formula  symmetry  case  lab value  theory  remark  result
tetragonal Ti₃MoNi₂  P4/mmm  neutral Ti vacancy (V_{Ti}) (next to 8 Ni and 6 Ti), supercell of 24 atoms  -  BLYP  -  density of states within about 0.4 eV of the Fermi level 1.011 states/eV per atom
trigonal MgCuAs  P3m1  neutral Cu vacancy (V_{Cu}) (7-fold site), supercell of 54 atoms  -  r²SCAN  doubtful: the average over energy may be far from the value at the Fermi level itself, and can even change the other way  density of states within about 0.4 eV of the Fermi level 0.070 states/eV per atom
orthorhombic La₅Ge₂Te  Fmmm  neutral Ge vacancy (V_{Ge}) (site 1 of 2), supercell of 32 atoms  -  PBEsol  -  density of states within about 0.4 eV of the Fermi level 1.204 states/eV per atom
D03 triiron silicide  -  -  ordered moment = 2.23 μB (DO3, for Fe, D site, 8 nearest Fe neighbours, neutron diffraction)  r2SCAN+rVV10  -  density of states within about 0.4 eV of the Fermi level 0.724 states/eV per atom; spin polarisation near the Fermi level -40.39 %; largest spin moment on one atom 2.651 μB
cubic CaMgAl₄  F4̄3m  neutral Al vacancy (V_{Al}), supercell of 48 atoms  -  HSE06  -  density of states within about 0.4 eV of the Fermi level 0.438 states/eV per atom
hexagonal Mg₁₄ZnSi  P6̄m2  neutral Mg vacancy (V_{Mg}) (next to 10 Mg and 2 Si), supercell of 32 atoms  -  PBEsol  -  density of states within about 0.4 eV of the Fermi level 0.415 states/eV per atom
monoclinic Co₂AgCu₂Al₅  Cm  neutral Al vacancy (V_{Al}) (6-fold site), supercell of 30 atoms  -  HSE06  doubtful: the average over energy may be far from the value at the Fermi level itself, and can even change the other way  density of states within about 0.4 eV of the Fermi level 0.293 states/eV per atom
trigonal CoCu  P3m1  substitutional Ni impurity at the Cu site (Ni_{Cu}) (site 4 of 4), 25% Ni-doped  -  vdW-DF-cx  -  density of states within about 0.4 eV of the Fermi level 0.907 states/eV per atom; spin polarisation near the Fermi level -46.93 %; net spin moment of the cell 6.504 μB; largest spin moment on one atom 1.620 μB
tetragonal SrAuZnSi₂  I4̄m2  neutral Sr vacancy (V_{Sr}), supercell of 25 atoms  -  r²SCAN  -  density of states within about 0.4 eV of the Fermi level 0.275 states/eV per atom
Pt3Cu5  R-3m  neutral Pt-on-Cu antisite (site 1 of 3), 32-atom cell  -  SOGGA  -  density of states within about 0.4 eV of the Fermi level 0.553 states/eV per atom
rhombohedral CrSb₃SeS₇  R3m  -  -  r2SCAN+rVV10  -  density of states within about 0.4 eV of the Fermi level 0.283 states/eV per atom; spin polarisation near the Fermi level -6.28 %; largest spin moment on one atom 2.746 μB; energy of mixing from CrSb3S8 and CrSb3Se8 in the R-3m structure 0.522 meV/atom
monoclinic Pt₂AuAg₈  C2/m  -  -  r2SCAN+rVV10  -  density of states within about 0.4 eV of the Fermi level 0.308 states/eV per atom
hexagonal Hf₃B₂Bi  P6₃/mmc  neutral Bi vacancy (V_{Bi}), supercell of 36 atoms  -  r²SCAN  -  density of states within about 0.4 eV of the Fermi level 0.354 states/eV per atom
orthorhombic Ta₃B₄  Immm  substitutional Re impurity at the Ta site (Re_{Ta}) (7-fold site), substituted fraction x = 1/15  -  rev-vdW-DF2  -  density of states within about 0.4 eV of the Fermi level 0.301 states/eV per atom
triclinic Sc₂Zr₃Co₂  P1̄  -  -  HSE06  -  density of states within about 0.4 eV of the Fermi level 0.835 states/eV per atom
B2 iron monosilicide  -  substitutional As impurity at the Si site (As_{Si}), substituted fraction x = 1/16  -  LDA  -  density of states within about 0.4 eV of the Fermi level 0.616 states/eV per atom